First-principles data

When the band of the bend of OH bonded to Si (mixed with the Si-O stretch of OH bonded to Si; motion of the slab's own bonds; the 2nd highest in wavenumber of 4 such; one mode per cell) at the reacting site before the step O-H* + SiMe3(NMe2) → O-SiMe2(NMe2)* + CH4 on amorphous SiO2 with 4.1 OH per nm² (1.5 nm² cell) is calculated with PBEsol (remark: not checked against measurements; one small patch, and a learned potential made the glass; rough, from few k-points), the integrated IR absorption intensity per cell, summed over both in-plane polarisations is 41 km/mol.

We ran rev-vdW-DF2 on the band of the rock of CH2 bonded to C and Zn (one mode per cell) at the reacting site after the step O-H* + ZnEt2 → O-ZnEt* + C2H6 on hydroxylated (-111)-oriented monoclinic HfO$_2$ surface with 2.3 × 10¹⁴ terminal and 2.3 × 10¹⁴ bridging OH per cm² (1.3 nm² surface cell) (remark: not checked against measurements; the product may have lower forms) and found that its integrated IR absorption intensity per cell, polarised along the surface normal is 22 km/mol.

When the band of the Si-Si stretch of SiH3 bonded to Si (mixed with the motion of the slab's own bonds; Si-Si stretch of SiH2 bonded to two Si; one mode per cell) at the reacting site before the step Si2H5* → SiH* + SiH4(g) (at two bonded surface atoms (Si-Si2H5 and Si-H)) on H/Si(110) (H-capped everywhere but the reacting site) (1.3 nm² surface cell) is calculated with r2SCAN+rVV10 (remark: not checked against measurements; this method's intensities are noisy on Si and Ge, and weak ones by twofold or more; less sure, as it couples to atoms that were held), the integrated IR absorption intensity per cell, polarised along the surface normal is 0.3 km/mol.

We ran r2SCAN+rVV10 on the band of the symmetric Ru-O stretch of O bonded to C and three Ru (mixed with the skeletal bend at Ru bonded to O and 9 Ru; motion of the slab's own bonds; one mode per cell) at the reacting site before the step OMe* + H* → MeOH (earlier: MeOH dissociates at a bond to H) on Ru(0001) (clean) (1.0 nm² surface cell) (remark: not checked against measurements) and found that its integrated IR absorption intensity per cell, polarised along the surface normal is 0.5 km/mol.

When the band of the symmetric N-H stretch of weakly hydrogen-bonded NH2 bonded to Si (5 modes per cell) at the reacting site before the step Mo(CO)6 → Mo(CO)5* + CO on β-Si$_3$N$_4$(0001) surface terminated with 6.0 NH$_2$ and 6.0 NH per nm² (1.5 nm² surface cell) is calculated with PBEsol (remark: not checked against measurements; rough, from few k-points), the integrated IR absorption intensity per cell, summed over both in-plane polarisations is 1200 km/mol.

When the band of the bend of OH bonded to two Al (the highest in wavenumber of 3 such; 3 modes per cell) at the reacting site before the step O-H* + SiMe3(NMe2) → O-SiMe3* + HNMe2 on α-Al$_2$O$_3$(0001) (hydroxylated, bridging OH: 15.3 nm⁻²) (1.4 nm² surface cell) is calculated with r2SCAN+rVV10 (remark: not checked against measurements), the integrated IR absorption intensity per cell, polarised along the surface normal is 30 km/mol.

When the band of the wag of SiH2 bonded to Si (mixed with the wag of H bonded to two Si; one mode per cell) at the reacting site after the step Si2H6(g) → Si2H5* + H* (at the two atoms of one dimer (bare Si and bare Si)) on clean Si0.75Ge0.25(001)-2×1 (2.4 nm² cell) is calculated with rev-vdW-DF2 (remark: not checked against measurements; the product may have lower forms), the integrated IR absorption intensity per cell, polarised along the surface normal is 20 km/mol.

We ran PBEsol on the band of the antisymmetric deformation of CH3 bonded to N (4 modes per cell) at the reacting site after the step Ge-H* + SiMe3(NMe2) → Ge-NMe2* + SiHMe3 on Ge(100)-(2×1), with one H on each dimer atom (1.3 nm² cell) (remark: not checked against measurements; the product may have lower forms) and found that its integrated IR absorption intensity per cell, polarised along the surface normal is 6.4 km/mol.

When the band of the bend of GeH bonded to three Si (mixed with the bend of GeH bonded to two Ge and Si; 2 modes per cell) on Si0.5Ge0.5(100), with OH on each dimer's Si and H on its Ge, on alternate sides of the row (1.2 nm² surface cell) is calculated with PBEsol (remark: not checked against measurements; one random arrangement of the alloy; rough, from few k-points), the integrated IR absorption intensity per cell, summed over both in-plane polarisations is 340 km/mol.

When the band of the scissor of NH2 bonded to Al (2 modes per cell) at the reacting site before the step N-H* + SiMe3(NMe2) → N-SiMe3* + HNMe2 on AlN(10-10) surface with each top-layer Al capped by one NH$_2$ and each top-layer N by one H (0.9 nm² surface cell) is calculated with r2SCAN+rVV10 (remark: not checked against measurements), the integrated IR absorption intensity per cell, polarised along the surface normal is 36 km/mol.

When the band of the bend of OH bonded to three Zn (the higher in wavenumber of 2 such; 4 modes per cell) on hydroxylated (10-10)-oriented wurtzite ZnO surface with 3.0 × 10¹⁴ terminal OH, 3.0 × 10¹⁴ bridging OH and 3.0 × 10¹⁴ H$_2$O per cm² (1.3 nm² surface cell) is calculated with PBEsol (remark: not checked against measurements), the integrated IR absorption intensity per cell, polarised along the surface normal is 0.5 km/mol.